## ordered In₀.₅GaAl₀.₅S₃ (R3, rhombohedral)
PBE+D3(BJ) results
calculated minimum vertical band gap: 1.087 eV

## 2H-AgAlO₂
PBEsol+D3(BJ) results
calculated minimum vertical band gap: 2.686 eV

## ordered Sc₀.₅In₀.₁₂₅Al₀.₂₅Ga₀.₁₂₅N (P2/m, monoclinic), uniaxially strained by -1% along [010]
r2SCAN+rVV10 results
calculated minimum vertical band gap: 1.203 eV

## α-B₆O, uniaxially strained by -0.8% along [1-100]
HSE06@PBE results
calculated minimum vertical band gap: 2.843 eV

## SnGeO4 (Cmmm), +2% biaxial strain in the (001) plane, other dimensions held
GW (G0W0@PBE) results
calculated minimum vertical band gap: 2.092 eV

## Ge1 Hf1 O6 Ti1 (Imm2, orthorhombic), in the unit cell of HfZrTiO₆
r²SCAN results
calculated minimum vertical band gap: 0.966 eV

## magnesium cadmium zinc telluride MgCdZnTe₃ (P3m1, trigonal)
HSE06@PBE results
calculated minimum vertical band gap: 1.806 eV

## ordered Si₀.₅Ge₀.₅ (Amm2, orthorhombic)
GGA-PBEsol results
calculated minimum vertical band gap: 0.379 eV

## ordered BeTe₀.₅Se₀.₅ (P-4m2, tetragonal)
PBE+D3(BJ) results
calculated minimum vertical band gap: 1.898 eV

## SnO (Pmn21)
DFT-LDA results
calculated minimum vertical band gap: 2.048 eV
experiment: SnO (P4/nmm): smallest direct gap = 2.27 eV

## wurtzite CuCl (P6₃mc, hexagonal)
DFT-LDA results
calculated minimum vertical band gap: 0.567 eV
experiment: CuCl (F-43m): band gap = 3.4 eV

## O4 S1 Sn1 (Pnma, orthorhombic), pressurized to 6 GPa
rVV10 results
calculated minimum vertical band gap: 3.825 eV